First-principles data

crystal & theory & ΔH$_{f}$ [eV/atom] \\
\hline
β-NaFeO2-type LiInS$_{2}$ & r²SCAN & -1.14 \\